1. TaPtSi (P2_1/m, monoclinic): PBEsol compression modulus 217 GPa
2. CuO2Br (R-3m, rhombohedral): PBEsol+DMFT largest paramagnetic-state d-shell local moment at long times 0.640 μB, largest instantaneous d-shell moment m_inst 0.970 μB, ratio of the quasiparticle effective mass to the band mass 2.615